Crystal	Space group	Case	Method	Result
Nb5Ga	P2/m, No. 10	uniaxially strained by +1.5% along [100], zero transverse strain	MACE-MPA-0 (machine-learned potential)	frequency of the lowest Γ-point optical mode (negative values denote imaginary frequencies) 83.69 cm⁻¹
NbTe2Br2	P-1, No. 2	-	rev-vdW-DF2	frequency of the lowest Γ-point optical mode (negative values denote imaginary frequencies) 57.07 cm⁻¹
ordered YInSe2.5S0.5	Cm, No. 8	-3% uniaxial strain parallel to [001]	r2SCAN+D3(BJ)	frequency of the lowest Γ-point optical mode (negative values denote imaginary frequencies) 26.20 cm⁻¹
ordered In0.25Al0.75P0.5As0.5	Amm2, No. 38	+3.6% uniaxial strain parallel to [100]	GGA-PBEsol	frequency of the lowest Γ-point optical mode (negative values denote imaginary frequencies) 55.61 cm⁻¹; κ_l,avg (300 K) 22.38 W/mK; lattice thermal conductivity (κ_xx + κ_yy + κ_zz)/3 at 300 K with one isotope per element 22.42 W/mK
ordered SrAuP0.5As0.5	P-6m2, No. 187	-	GGA-PBEsol	frequency of the lowest Γ-point optical mode (negative values denote imaginary frequencies) 55.52 cm⁻¹
Cs2Rb2BeAsP	R3m, No. 160	-	r2SCAN+D3(BJ)-ATM	frequency of the lowest Γ-point optical mode (negative values denote imaginary frequencies) 33.42 cm⁻¹; ⟨ε_∞⟩ 4.378; directionally averaged long-wavelength refractive index 2.092
LaZnAl	Imm2, No. 44	biaxial ε_∥ = +1%, (001) plane	GGA-PBEsol	frequency of the lowest Γ-point optical mode (negative values denote imaginary frequencies) 71.50 cm⁻¹
BeCu2SnSeS3	P1, No. 1	at 10 GPa	HSE06 hybrid DFT	frequency of the lowest Γ-point optical mode (negative values denote imaginary frequencies) 62.93 cm⁻¹